Simulation summary

TaGe2 (P6222, #180) was studied in r2SCAN, where its NN Ge–Ge separation equals 2.65 angstrom and its Ta–Ge nearest-neighbor distance equals 2.67 angstrom. Within r2SCAN+rVV10, Ga2Te2Se (Cc, #9) is found to have an E_form of -0.48 eV per atom. Within HSE06, vanadium substituting for Zr in cubic BaZrO3 (Pm-3m, #221) is found to have a (0/+1) defect level above the top of the valence band of 1.85 eV, a (0/+1) defect level below the bottom of the conduction band of 2.84 eV, a (-1/0) defect level above the top of the valence band of 2.57 eV, a (-1/0) defect level below the bottom of the conduction band of 2.12 eV, a (-2/-1) defect level above the top of the valence band of 3.88 eV and a (-2/-1) defect level below the bottom of the conduction band of 0.81 eV. Sb on Ge's site in Ca2Ge7O16 (P-4b2) (site 8i at 0.07 0.19 0.49, in the growth that favours it most) was studied in r2SCAN with HSE06 band edges (remark: further charges may be stable), where its formation energy in the +1 charge state with the Fermi level at the valence band maximum equals -2.21 eV, its formation energy in the 0 charge state with the Fermi level at the valence band maximum equals 1.59 eV and its formation energy in the -1 charge state with the Fermi level at the valence band maximum equals 5.24 eV. A dilute Mo dopant in C1b MnAuSb was studied in r2SCAN (remark: it replaces Au; with a chemical potential of -0.23 eV for the replaced atom), where its enthalpy of solution from the pure element equals 1.22 eV. Within r2SCAN+U, the (111) face of NbMoO4 (Cmmm, #65) (outermost layer 2 O, subsurface NbMo) is found to have a γ_surf of 1.32 J/m2. Zr on Sc's site in ScInS3 (Cmc21) (in the growth that favours it most) was studied in r2SCAN+rVV10 with HSE06 band edges, where its formation energy in the +1 charge state with the Fermi level at the valence band maximum equals -1.18 eV, its formation energy in the 0 charge state with the Fermi level at the valence band maximum equals 0.78 eV and its formation energy in the -1 charge state with the Fermi level at the valence band maximum equals 2.81 eV. Within r2SCAN with HSE06 band edges, Al on Sn's site in SrSnV2O8 (C2/c) is found to have a ZPL energy for electron capture by the 0 charge state of 3.56 eV, a structural relaxation energy after a defect of charge 0 captures an electron of 0.88 eV, a ⟨ħω⟩ (e⁻ capture, initial q = 0) of 79 meV, a lower limit of the Huang-Rhys parameter for electron capture at q = 0 of 11.1, a classical activation energy for non-radiative electron capture by a centre of charge 0 of 2.05 eV and a vertical emission energy for radiative electron capture by the 0 state of 2.68 eV. A complex of Mg substituting for Zr and Sr substituting for Zr in monoclinic ZrO2 (P21/c, #14) was studied in PBE0 (remark: the host may rearrange around Mg_Zr–Sr_Zr(-2)), where its (-4/-2) defect level above the top of the valence band equals 2.61 eV. The (110) face of Bi2MoO6 (Cmce, #64) (outermost layer O, subsurface Bi, O and MoO2, from the bulk band edges) was studied in r2SCAN, where its electron affinity χ equals 6.54 eV. Within r2SCAN, the random-alloy phase of Fe0.25V0.75 (Im-3m, #229) is found to have an E_form of -0.04 eV per atom. Within r2SCAN with HSE06 band edges, Al on Si's site in GeSi2O6 (C2/c) (remark: further charges may be stable) is found to have a ZPL energy for electron capture by the 0 charge state of 4.20 eV, a structural relaxation energy after a defect of charge 0 captures an electron of 1.37 eV, a ⟨ħω⟩ (e⁻ capture, initial q = 0) of 73 meV, a lower limit of the Huang-Rhys parameter for electron capture at q = 0 of 18.7, a classical activation energy for non-radiative electron capture by a centre of charge 0 of 1.47 eV and a vertical emission energy for radiative electron capture by the 0 state of 2.83 eV. The Mo–Se antisite pair in 2H-MoSe2 (charge: 0) was studied in r2SCAN+rVV10 (remark: ends as another defect, in which an exchanged atom lies far from the site that it was given), where its ΔE for site exchange of a nearby atom pair equals 7.86 eV. MnV3(PO4)4 (Pm, #6) was studied in r2SCAN, where its volume equals 11.5 A^3/atom. Within r2SCAN+rVV10, a neutral Se monovacancy in rock salt PbSe (Fm-3m, #225) (in the selenium-rich limit) is found to have an energy of formation of 2.62 eV. Within r2SCAN+rVV10 with HSE06 band edges, O on Sb's site in GaAl2Sb3 (Cc) (site 4a at 0.12 0.25 0.88) (remark: further charges may be stable) is found to have a (-1/+1) defect level above the top of the valence band of 0.51 eV, a (-1/+1) defect level below the bottom of the conduction band of 1.08 eV, a (-3/-1) defect level above the top of the valence band of 1.30 eV and a (-3/-1) defect level below the bottom of the conduction band of 0.29 eV. Within r2SCAN, a dilute Hf solute on Ru's site in RuO2 (P42/mnm) is found to have a dissolution enthalpy under solute-saturated conditions of 1.04 eV and a volume change ΔV of 6.8 Å³ per solute atom. A complex of Be substituting for Al and Zn substituting for Al in AlN was studied in HSE06, where its (0/+1) defect level above the top of the valence band equals 0.13 eV, its (0/+1) defect level below the bottom of the conduction band equals 5.46 eV, its (-1/0) defect level above the top of the valence band equals 0.85 eV, its (-1/0) defect level below the bottom of the conduction band equals 4.75 eV, its (-2/-1) defect level above the top of the valence band equals 1.76 eV and its (-2/-1) defect level below the bottom of the conduction band equals 3.84 eV. N substituting for O in BiB2O4F (P32, #145) (under growth conditions most conducive to the defect, on the 3a site at (0.15, 0.35, 0.6)) was studied in r2SCAN with HSE06 band edges, where its formation energy in the +1 charge state with the Fermi level at the valence band maximum equals 2.38 eV, its formation energy in the 0 charge state with the Fermi level at the valence band maximum equals 2.90 eV and its formation energy in the -1 charge state with the Fermi level at the valence band maximum equals 4.94 eV. Within HSE06, the (001) face of CdZnSn2As4 (I-4, #82) (outermost layer a half layer of As, subsurface CdSn, from the bulk band edges) is found to have an electron affinity χ of 4.71 eV. A Te-on-Sb antisite in rhombohedral Sb2Te3 was studied in r2SCAN+rVV10 with HSE06 band edges, where its (-1/+1) defect level above the top of the valence band equals 0.10 eV and its (-1/+1) defect level below the bottom of the conduction band equals 0.33 eV. A Ca monovacancy in CaAl4S7 (Pmn21, #31) was studied in r2SCAN with HSE06 band edges (remark: further charges may be stable), where its (-1/+2) defect level above the top of the valence band equals 1.15 eV, its (-1/+2) defect level below the bottom of the conduction band equals 3.37 eV, its (-2/-1) defect level above the top of the valence band equals 1.67 eV and its (-2/-1) defect level below the bottom of the conduction band equals 2.85 eV. Within HSE06, a complex of F substituting for O and Zr substituting for Hf in monoclinic HfO2 is found to have an E_bind (Fermi level at the host's own trapped hole's level, isolated defects minus complex) of 0.02 eV, an E_bind (EF at midgap, isolated defects minus complex) of 0.02 eV, an E_bind (EF at the CBM, isolated defects minus complex) of 0.28 eV and an E_bind (neutral defects, isolated defects minus complex) of 0.35 eV. Within r2SCAN, the (001) face of Ni3Pt (I4/mmm, #139) (outermost layer NiPt, subsurface 2 Ni and, on the other side, outermost layer 2 Ni, subsurface NiPt) is found to have a surface energy averaged over both terminations of 2.39 J/m2 and a tensile surface stress averaged over both faces and all in-plane directions of 2.3 N/m.